Calculated properties

| compound | case | functional | remark | result |
|---|---|---|---|---|
| missing oxygen atom in the amorphous SnO2 network | site-averaged | DD-PBE0 | a learned potential made the glass; not checked against measurements; some of its traps are shallow in r2SCAN, and may ionise in a larger cell; at some sites another trap is over 1 eV lower | trap depth Ec − Et (2+/0) -0.43 eV; position of the +2/0 charge-state transition below the conduction band bottom, once each charge state has taken any downhill hop -0.53 eV; +2/0 charge transition level below the conduction-band edge, without any site change between charge states -0.11 eV |
| reaction Ir(EtCp)(CO)2* + O* → Ir(CO)2* + cyclo[C(CH2CH3)(O)CHCHCHCH]* on Ir(111) | - | harmonic transition-state theory on rev-vdW-DF2 | this method missed its lab check on barriers; an adsorbate's ring lies on the surface, and has nearly left its metal; the saddle is only one stage's, and another may be higher; a lower path, on which other bonds change too, may exist; a much lower path may exist; DFT didn't follow the whole path | log10 of the site-normalized forward rate constant in s⁻¹ at unit coverages, 200 °C -2.6; log10 of the site-normalized forward rate constant in s⁻¹ at unit coverages, 300 °C 0.2; log10 of the site-normalized forward rate constant in s⁻¹ at unit coverages, 400 °C 2.1 |
| wurtzite-type AlN with zinc substituted on 8.33% and hafnium on 8.33% of the cation sites | (0001) thin film, in-plane biaxial strain -2%, one Al40Zn4Hf4N48 quasirandom supercell, homogeneous ferroelectric switching along the path through the planar h-BN-like configuration | DFT-PBEsol | not checked against measurements | activation barrier for ferroelectric switching 470.6 meV per formula unit; end-point energy difference of the switching path (final minus initial) at fixed dopant arrangement 4.1 meV per formula unit; c-axis spontaneous polarization, half the polarization change on switching 135.7 μC cm⁻² |
| W vacancy near the amorphous HfO2/monolayer WSe2 interface | 3.2 Å into the monolayer WSe2 from interface 1, at a site bonded to 6 Se, Fermi level at the VBM of monolayer WSe2, against bcc W | r2SCAN+rVV10 | one site in one model; the defect moves or rebonds away from this site; not converged with the cell's size; not checked against measurements | formation energy (q = +3) 4.82 eV |